| compound | space group | system | method | remark | result |
|---|---|---|---|---|---|
| Ru₃GeSi₂ | P4/mmm | - | optB86b-vdW | - | average DOS within approximately ±0.4 eV of the Fermi level 0.176 states/eV per atom |
| Ni2In3 | P-3m1 | Li substituting for Ni, 1 in 12 | SOGGA | - | average DOS within approximately ±0.4 eV of the Fermi level 0.339 states/eV per atom |
| Hf6FeNi | C2/m | neutral H interstitial, 32-atom cell | vdW-DF3-opt1 | - | average DOS within approximately ±0.4 eV of the Fermi level 1.020 states/eV per atom |
| Mn₄SnSb₃ | P-6m2 | - | r²SCAN | - | average DOS within approximately ±0.4 eV of the Fermi level 0.406 states/eV per atom; spin polarisation of the electronic states near the Fermi level 10.75 %; highest spin moment of any atom 3.947 Bohr magnetons |
| TiCo₂Ni₃Al₄ | P4mm | Ge_Al (site 3 of 4), 1 in 16 | HSE06 | - | average DOS within approximately ±0.4 eV of the Fermi level 0.419 states/eV per atom |
| TaSiC2 | P-4m2 | Nb substituting for Ta, 1 in 8 | LAK | - | average DOS within approximately ±0.4 eV of the Fermi level 0.241 states/eV per atom |
| Pd₂Cu₇AlSn₂ | Imm2 | - | HSE06 | - | average DOS within approximately ±0.4 eV of the Fermi level 0.262 states/eV per atom |
| Au₄In₃Sb₃ | P3m1 | Cd_Au (site 3 of 4), 8.33% Cd | PBEsol | doubtful | average DOS within approximately ±0.4 eV of the Fermi level 0.364 states/eV per atom |
| Si5CGe4 | P1 | As substituting for Ge (site 4 of 4), 1 in 12 | rMS-RPBEl | - | average DOS within approximately ±0.4 eV of the Fermi level 0.098 states/eV per atom |
| Co₂NiCu₃Al₆ | P1 | Mg_Cu (site 2 of 3), 1 in 9 | HSE12 | - | average DOS within approximately ±0.4 eV of the Fermi level 0.159 states/eV per atom; spin polarisation of the electronic states near the Fermi level -12.80 %; highest spin moment of any atom 1.571 Bohr magnetons |
| Ca2IrPt3Al4 | P-4m2 | neutral Al interstitial, 30-atom cell | rev-vdW-DF2 | - | average DOS within approximately ±0.4 eV of the Fermi level 0.419 states/eV per atom |
| YSc2Al | P4/mmm | neutral Sc-on-Al antisite, 32-atom cell | HSE06 | - | average DOS within approximately ±0.4 eV of the Fermi level 0.983 states/eV per atom |
| Pd₅Ag₇ | C2/m | - | r²SCAN | - | average DOS within approximately ±0.4 eV of the Fermi level 0.393 states/eV per atom |
| Sc₆SbSe₅ | C2/m | - | LDA | - | average DOS within approximately ±0.4 eV of the Fermi level 0.590 states/eV per atom |
| ScPt2Ag | I4/mmm | Ta substituting for Sc, 1 in 8 | r2SCAN+SOC | - | average DOS within approximately ±0.4 eV of the Fermi level 0.345 states/eV per atom |
| La₃Pt₈Zn | Cm | neutral Pt_La (next to 1 La, 12 Pt and 3 Zn), 36-atom cell | PBEsol | - | average DOS within approximately ±0.4 eV of the Fermi level 0.499 states/eV per atom |